First-principles data

reaction HCl + In(OH)2(OIn(OH)2(H2O))(H2O) → InCl(OH)2(H2O) + In(OH)3(H2O) in water, undissociated species, c = 1 mol/L, pure H2O as implicit solvent only | ωB97M-V/SMD//B3LYP-D4 (remark: checked against only a few measurements) | free-energy change ΔG from reactants to products at 25 °C: -58.9 kJ/mol | electronic reaction energy: -35.7 kJ/mol
amorphous oxide with a metal composition of In:Ga:Zn = 2:2:1, Ga atom (bonded to 5 O at 1.85 to 2.03 Å), sample 7, generated by quenching, no defect introduced | DFT-r2SCAN (remark: such values missed their lab check; a learned potential made the glass) | C_Q (e²qQ/h) of ⁷¹Ga: 14.6 MHz | electric field gradient asymmetry parameter: 0.45
W(CH3)Cl5 adsorbed on W(110) | rev-vdW-DF2 (remark: some starts fell apart, so it may be short-lived) | minimum W-W bond length between adsorbate and surface: 3.20 Å | nearest surface W distance from adsorbate C: 2.67 Å | nearest surface W distance from adsorbate H: 2.12 Å | nearest surface W distance from adsorbate Cl: 2.47 Å | intra-adsorbate W–C bond length: 2.12 Å | intra-adsorbate C–H bond length: 1.14 Å
CH* ⟶ C* + H* on NbSi2(10-12) with Si termination | r2SCAN+rVV10//rev-vdW-DF2 (remark: the same calculation in rev-vdW-DF2 missed its lab check) | activation barrier relative to the adsorbed reactant: 1.69 eV
clean Si(001)-(2×1) with one Ge atom in the nearest equivalent top-layer site not bonded to the reaction site, reaction Si2H6(g) → Si2H5* + H* (dissociative adsorption) at the two atoms of one dimer (bare Si and bare Si), 2.36 nm² simulation cell | r2SCAN+rVV10 (remark: not checked against measurements) | adsorption energy before reaction (negative if bound): -0.63 eV | E(product) − E(separated reactants): -2.51 eV
Cu (space group Fm-3m), substitutional-interstitial Si-N pair (Si on the Cu site), 108-site cell, d_pair = 3.30 Å, 3 host neighbors in common, CN(N–Cu) = 6 | PBEsol on rescaled r2SCAN geometries (remark: not checked against measurements) | binding energy Eb (positive values indicate an attractive interaction): -0.115 eV
interstitial H near the interface of SiO2 on the polar faces of 4H-SiC, 4.1 Å into the amorphous SiO2 from interface 2, the C face, (000-1), of 4H-SiC against SiO2, bonded to 1 O at charge +1, bonded to 1 Si at charge -1 | DFT-HSE06 (remark: one site in one model) | total spin magnetization in charge state -1: 0.00 Bohr magnetons | shortest bond length of the H atom, to Si, charge state -1: 1.504 Å | Q(H) from IAO analysis, charge state -1: -0.26 e
the gas-phase dissociative electron attachment e⁻ + PCl2(SH) → PCl(SH) + Cl⁻ | B2GP-PLYP-D3(BJ)//ωB97X-D3(BJ) (remark: not checked against measurements) | thermochemical reaction threshold ΔE(0 K): -0.35 eV
gaseous [CuI]2, name: copper monoiodide dimer | ωB97X-D3(BJ) | Hirshfeld charge q(Cu) per atom: 0.25 e | Hirshfeld charge q(I) per atom: -0.25 e
α-cristobalite SiO2(101) surface with 4.9 single silanol groups per nm², band of the O-H stretch of weakly hydrogen-bonded OH bonded to Si (one mode per cell) at the reacting site before the step O-H* + Si(nPr)Cl3 → O-Si(nPr)Cl2* + HCl, slab model with a cell area of 1.6 nm² | rev-vdW-DF2 (remark: not checked against measurements) | IIR per cell (E ⊥ surface): 17 km/mol
Ti-doped tetragonal ZrO2 (P42/nmc) with 37.5% of the cation sites substituted, fully relaxed, single Zr20Ti12O64 SQS | r2SCAN+rVV10 (remark: the tetragonal cell is distorted, and is tetragonal only on average) | unit-cell volume per cation site: 32.64 Å3
γ-TiAl(110) (Al termination) with an Al(CH3) adlayer, periodic surface cell of 1.37 square nanometres | rev-vdW-DF2 | work function at a coverage of 8.8 per nm²: 4.57 eV | work function at a coverage of 9.5 per nm²: 4.39 eV